(111) surface of cubic P-43m HfO2, bare, lowest termination found
functional: r2SCAN+rVV10
remark: not checked against measurements; keeps its phase only while its symmetry is held
surface energy: 1.48 J/m²

cubic BAs (space group F-43m), interstitial Al
functional: r2SCAN with HSE06 band edges
remark: a lower state may be missing; such peaks were too low in GaN
emission peak energy for radiative hole capture in charge state +1: 0.90 eV

bare Mo(110), N atom (in H3N2; bonded to 2 H and N, and to Mo of the surface) of the adsorbed product of the step N2H4 → NHNH2* + H* (N2H4 dissociates at a bond to H), coverage 0.89 per nm²
functional: r2SCAN ΔSCF on r2SCAN+rVV10 geometries
remark: not checked against measurements; the product may have lower forms
N 1s CLS (reference: N bonded to 2 H and N in N2H4 gas, adsorbate-free surface WF added): -0.82 eV
N 1s XPS shift, initial-state part (ref. N bonded to 2 H and 1 N in N2H4 gas, Φ of adsorbate-free surface added): 2.82 eV
final-state relaxation component of the N 1s chemical shift referenced to N bonded to 2 H and N in the free N2H4 molecule after adding the work function of the surface without the adsorbate: -3.64 eV

rutile cell of 16 TiO2 formula units with 2 Ti replaced with Al and 1 O atom removed, lowest arrangement found, (001) film at 0% biaxial strain, space group Fmm2, the ideal rutile cell's axes a ≤ b
functional: LDA
remark: the same calculation in PBEsol on the r2SCAN+rVV10 structure missed its lab check
electronic dielectric constant along a: 6.27
high-frequency dielectric constant along b: 6.27
cc component of the high-frequency dielectric tensor ε_∞: 7.71

formation of the MoCl3Br⁺/Br⁻ ion pair in electron collisions with free MoCl3Br2 molecules
functional: CCSD(T)//ωB97X-D3(BJ)
remark: not checked against measurements; some of this molecule's thresholds have a large triples correction
0 K thermochemical limit for the reaction: 6.68 eV

amorphous In2O3, O atom (bonded to 3 In; 3.60 Å from the defect) at interstitial H (charge +1; as a hydroxyl; nearest metals In at 2.5 Å, In at 2.6 Å, In at 2.7 Å, In at 2.7 Å and In at 2.7 Å)
functional: r²SCAN
remark: such values missed their lab check; a learned potential made the glass
¹⁷O quadrupolar coupling constant C_Q: 4.72 MHz
asymmetry parameter η of the electric field gradient tensor: 0.39

gaseous SiEtCl3, name: trichloro(ethyl)silane
functional: PBE0-D3(BJ)//ωB97X-D3(BJ)
remark: this method's mean absolute error is over its lab check's limit
adiabatic electron affinity E_ea: 0.37 eV

HF adspecies on the Si termination of TaSi2(10-12)
functional: rev-vdW-DF2
F–H bond length in the adsorbate: 0.95 Å

H-terminated Si(001)-(2×1), reaction H* + H* → H2(g) (recombinative desorption) with one atom from each of two neighbouring top atoms that aren't dimerised (SiH-H and SiH-H), 2.36 nm² cell
functional: rev-vdW-DF2//r2SCAN+rVV10
remark: r2SCAN+rVV10 missed its lab check on barriers; a lower path may exist
activation energy E_a: 2.59 eV
ΔE‡_rev (adsorbed products): 2.47 eV

nitrogen substituting for oxygen in amorphous gallium zinc oxide with Ga:Zn = 1:5
functional: DD-PBE0
remark: a learned potential made the glass; not checked against measurements, and a related check on crystals missed; a single hole may be bound too weakly
standard deviation over sites of the effective correlation energy U: 0.55 eV

HfO4Zr (space group Pc, monoclinic), Ag dopant on a Hf site, an ordered alloy, in its lowest form at each charge
functional: HSE
remark: not checked against measurements
relaxation volume in charge state -1 with the Fermi level at the valence band maximum: 1.4 Å^3
ΔV_rel (q = -1, E_F = E_C): -0.3 Å^3
linear strain dependence of the formation energy under in-plane biaxial tension on (001), defect charge -1, Fermi level pinned at the valence band edge: 50 meV/%
strain sensitivity of the charged-state formation energy at the VBM, q = -1, uniaxial tensile stress along [100], signed per unit tensile strain: 10 meV/%

the reaction Ti(CH3)I3* + H* → TiI3* + CH4* on Al-terminated Al3Ti(110)
functional: harmonic transition-state theory on rev-vdW-DF2
remark: this method missed its lab check on barriers; a lower path, on which other bonds change too, may exist
log10 of the forward rate constant in s⁻¹ at 200 °C, per site at unit coverages: 1.7
log10 of the forward rate constant in s⁻¹ at 300 °C, per site at unit coverages: 3.8
log10 of the forward rate constant in s⁻¹ at 400 °C, per site at unit coverages: 5.4
log10(k_rev/s⁻¹) at 300 °C, per site at unit coverages: -2.5

amorphous InGaZnO4 (cooled at 3 K/ps), O atom (bonded to 1 In, 1 Ga and 2 Zn; 3.23 Å from the defect) at an O vacancy (charge +2; the missing O was bonded to 1 In and 2 Ga; nearest metals Ga at 2.4 Å, Zn at 2.7 Å, Ga at 2.7 Å, In at 2.8 Å and Zn at 2.8 Å)
functional: HSE06 on r2SCAN geometries
remark: such values missed their lab check; a learned potential made the glass
¹⁷O quadrupolar coupling constant C_Q: -1.52 MHz

I⁻ production by DEA to gas-phase RhI2 with RhI as the neutral fragment
functional: CCSD(T)//ωB97X-D3(BJ)
remark: not checked against measurements; a ground state's spin is unsure
0 K thermochemical limit for the reaction: -0.95 eV

methyl-terminated amorphous SiO2 with residual OH (2.8 Si-CH3 and 1.4 OH per nm²), a model of SiOCH, reaction O-H* + SiH3Me → O-SiH2Me* + H2 (SiH3Me = methylsilane), 1.45 nm² cell
functional: rev-vdW-DF2//r2SCAN+rVV10
remark: not checked against measurements; one patch of a glass that a learned potential made; the slab may have a lower form
adsorbed-product state energy with respect to the isolated reactants: -1.17 eV
E(separated products) − E(separated reactants): -1.11 eV
desorption energy E_des of the gas-phase product: 0.05 eV

Al(N(CH3)2)I2 adsorbed on Al/Sc-terminated Al3Sc(111)
functional: rev-vdW-DF2
remark: this method missed its lab check on binding energies
harmonic ΔG_ads at 200 °C, 10 Pa: -0.99 eV
harmonic ΔG_ads at 300 °C, 10 Pa: -0.71 eV
harmonic ΔG_ads at 400 °C, 10 Pa: -0.43 eV